First-principles data

| compound | symmetry | case | functional | remark | result |
|---|---|---|---|---|---|
| alpha-Al$_2$O$_3$ | - | interstitial cobalt (Co$_\text{i}$), charge 0, spin 1/2, about C1 symmetry | PBEsol on HSE06 geometries | this charge is never the stable one | total net spin on aluminum atoms -0.05 electrons; total net spin on cobalt atoms 0.98 electrons; total net spin on oxygen atoms 0.07 electrons |
| wurtzite AlN | P63mc | B on Al's site next to Mg on Al's site, charge +1, spin 1, about Cs symmetry | PBEsol on HSE06 geometries | - | total net spin on aluminum atoms 0.04 electrons; total net spin on boron atoms 0.00 electrons; total net spin on magnesium atoms 0.02 electrons; total net spin on nitrogen atoms 1.94 electrons |
| cubic Y$_2$O$_3$ | Ia$\bar{3}$, #206 | complex formed by aluminum at the yttrium position and aluminum at the yttrium position (Al$_\text{Y}$–Al$_\text{Y}$), charge -1, spin 1/2, on the Y site with 6 O at a mean 2.28 Å and the Y site with 6 O at a mean 2.28 Å, about C1 symmetry | DD-PBE0 on HSE06 geometries | - | total net spin on aluminum atoms 0.01 electrons; total net spin on oxygen atoms 0.38 electrons; total net spin on yttrium atoms 0.62 electrons |
| α-quartz GeO2 | P3121 | Al on Ge's site next to F on O's site, charge +1, spin 1/2, about C1 symmetry | DD-PBE0 on HSE06 geometries | HSE06, which gave the structure, may spread the hole too far | total net spin on aluminum atoms -0.01 electrons; total net spin on fluorine atoms 0.00 electrons; total net spin on germanium atoms -0.01 electrons; total net spin on oxygen atoms 1.02 electrons |